Computed values

r2SCAN gives wurtzite GaN with Sc on 16.7% of the cation sites, with the dopants filling adjacent basal planes in turn (stress-free, Ga40Sc8N48 cell) (remark: the same calculation in HSE06 missed its lab check) a theoretical E_gap (counting any defect levels) of 2.56 eV.

PBEsol gives polar orthorhombic (Pca21) HfO2 with In on 12.5% of the cation sites and compensating vacancies on 3.12% of the O sites (stress-free, one quasi-random Hf28In4O62 cell) (remark: not checked against measurements) a theoretical E_gap (counting any defect levels) of 3.31 eV.

r2SCAN predicts that wurtzite-type Al0.75Sc0.25N with calcium substituted on 2.08% and hafnium on 2.08% of the cation sites (zero external stress, random alloy modelled by one Al34Sc12HfCaN48 SQS) (remark: the same calculation in HSE06 missed its lab check) has a theoretical E_gap (counting any defect levels) of 3.79 eV.

r2SCAN+rVV10 gives the 180° (100) wall between ferroelectric domains of Pca21 orthorhombic ZrO2 (with the tetragonal pattern reversed and the polar layers in register, strained across the polar axis by -1.5% along a and 0% along b) (remark: not checked against measurements) a theoretical E_gap (of a single domain, on the supercell's k-mesh) of 4.42 eV, a theoretical E_gap (with the walls, on the supercell's k-mesh) of 4.18 eV, a ΔE_v (relative to single domain) of 0.14 eV and a conduction band edge relative to a single domain's of -0.10 eV.

r2SCAN predicts that wurtzite AlN containing 8.33 at.% lanthanum relative to total cations ((0001) film, in-plane biaxial strain +2%, a single quasi-random Al44La4N48 configuration) (remark: the same calculation in HSE06 missed its lab check) has a theoretical E_gap (counting any defect levels) of 3.36 eV.

HSE06 on r2SCAN+rVV10 geometries predicts that wurtzite Al0.83Sc0.17N containing 16.7 at.% yttrium relative to total cations (zero external stress, random alloy modelled by one Al32Sc8Y8N48 SQS) (remark: this method missed its lab check) has a theoretical E_gap (counting any defect levels) of 4.25 eV.

r2SCAN+rVV10 predicts that vacancy-compensated Eu-doped Hf0.5Zr0.5O2 (monoclinic, P21/c) with 6.25% Eu on cation sites and 1.56% vacancies on O sites (zero external stress, random alloy modelled by one Hf15Zr15Eu2O63 SQS) (remark: not checked against measurements; 4f levels left out) has a theoretical E_gap (counting any defect levels) of 3.98 eV.

DD-PBE0 on r2SCAN+rVV10 geometries predicts that SrTiO3 crystallized in a perovskite lattice (Cc phase under 0% (001) epitaxial strain) (remark: not checked against measurements; its symmetry isn't settled) has a theoretical E_gap of 3.44 eV.

HSE06 on r2SCAN+rVV10 geometries predicts that polar orthorhombic (Pca21) ZrO2 with Y on 6.25% of the cation sites and compensating vacancies on 1.56% of the O sites, with the dopants filling adjacent cation planes in turn, normal to the polar phase's b axis (Zr30Y2O63 cell relaxed to zero stress, spatially uniform P reversal passing through the tetragonal configuration) has a theoretical E_gap (at the transition state) of 5.14 eV.

r2SCAN predicts that Ge-doped tetragonal HfO2 (P42/nmc) with 18.8% of the cation sites substituted (zero external stress, random alloy modelled by one Hf26Ge6O64 SQS) (remark: not checked against measurements; the tetragonal cell is distorted, and is tetragonal only on average) has a theoretical E_gap (counting any defect levels) of 4.35 eV.

r2SCAN+rVV10 gives tetragonal (P42/nmc) ZrO2 co-doped with 12.5 at.% Sc and 12.5 at.% Ta (cation basis) (zero external stress, random alloy modelled by one Zr24Sc4Ta4O64 SQS) (remark: not checked against measurements) a theoretical E_gap (counting any defect levels) of 4.41 eV.

HSE06 on r2SCAN+rVV10 geometries gives yttrium-doped zinc blende Ga0.75Sc0.25N, 16.7 at.% on the cation sublattice (zero external stress, random alloy modelled by one Ga28Sc12Y8N48 SQS) (remark: this method missed its lab check) a theoretical E_gap (counting any defect levels) of 3.29 eV.

DD-PBE0 on r2SCAN+rVV10 geometries predicts that a rutile TiO2 supercell (8 formula units) with 1 Sn substituting for Ti (P-1 structure, constrained to the RuO2 lattice in the (101) film plane) (remark: not checked against measurements; for one orientation of the dopants) has a theoretical E_gap of 3.25 eV.

LDA gives t-ZrO2:Ba (P42/nmc) with 6.25% Ba on the cation sublattice and 3.12% charge-compensating V_O on the O sublattice (epitaxially strained to the (111) plane of the polar phase at -2% biaxial strain, in its own lowest-energy orientation, single Zr30Ba2O62 SQS) (remark: not checked against measurements; the tetragonal cell is distorted, and is tetragonal only on average) a theoretical E_gap (counting any defect levels) of 3.60 eV.

PBEsol predicts that tetragonal (P42/nmc) HfO2 with Y on 6.25% of the cation sites and compensating vacancies on 1.56% of the O sites (stress-free, one quasi-random Hf30Y2O63 cell) (remark: not checked against measurements) has a theoretical E_gap (counting any defect levels) of 4.39 eV.

r2SCAN+rVV10 predicts that wurtzite-type Al0.75Sc0.25N with zinc substituted on 8.33% and zirconium on 8.33% of the cation sites (zero external stress, random alloy modelled by one Al28Sc12Zr4Zn4N48 SQS) (remark: the same calculation in HSE06 missed its lab check) has a theoretical E_gap (counting any defect levels) of 2.34 eV.

HSE06 on r2SCAN+rVV10 geometries gives a (001)-oriented SrTiO3/BaZrO3 perovskite superlattice (alternating 3 and 1 cation planes, zero stress, space group Pc) (remark: not checked against measurements) a theoretical E_gap of 3.86 eV.

r2SCAN+rVV10 gives Ca-doped polar orthorhombic Hf0.5Zr0.5O2 (Pca2₁) with Ca on 3.12% of cation sites and charge-compensating vacancies on 1.56% of O sites ((001) film, in-plane biaxial strain -1%, a single quasi-random Zr16Hf15CaO63 configuration) (remark: not checked against measurements) a theoretical E_gap (counting any defect levels) of 4.00 eV.

HSE06 gives wurtzite GaN with Be on 8.33% of the cation sites and Ti on 8.33% of the cation sites (stress-free, one quasi-random Ga40Be4Ti4N48 cell) (remark: this method missed its lab check) a theoretical E_gap (counting any defect levels) of 3.04 eV.

HSE06 on r2SCAN+rVV10 geometries predicts that an α-PbO2-type (TiO2)_8 cell with Y occupying 1 and P occupying 1 of the Ti positions (lowest-energy config. found, stress σ = 0, s.g. C2) (remark: not checked against measurements; the α-PbO2-type cell is partly reconstructed; the α-PbO2-type cell's phonons weren't tested) has a theoretical E_gap of 4.73 eV.

HSE06 on r2SCAN+rVV10 geometries predicts that wurtzite-type AlN with zinc substituted on 16.7% and titanium on 16.7% of the cation sites ((0001) film, in-plane biaxial strain -1%, a single quasi-random Al32Zn8Ti8N48 configuration) (remark: this method missed its lab check) has a theoretical E_gap (counting any defect levels) of 2.42 eV.

HSE06 on r2SCAN+rVV10 geometries gives monolayer SnTe in the SnS structure (subjected to -2% biaxial strain, after structural optimization of a polar input geometry) (remark: not checked against measurements) a theoretical E_gap of 0.74 eV.

HSE06 on r2SCAN+rVV10 geometries gives monoclinic (P21/c) ZrO2 with Y on 12.5% of the cation sites and compensating vacancies on 3.12% of the O sites, with the dopants filling adjacent cation planes in turn, normal to the polar phase's a axis (fully relaxed Zr28Y4O62 supercell) (remark: not checked against measurements) a theoretical E_gap (counting any defect levels) of 5.17 eV.

r2SCAN+rVV10 predicts that tetragonal (P42/nmc) ZrO2 with Ce on 6.25% of the cation sites (clamped to the polar phase's (001) plane at +1% biaxial strain, in its own lowest orientation, one quasi-random Zr30Ce2O64 cell) (remark: not checked against measurements) has a theoretical E_gap (counting any defect levels) of 2.66 eV.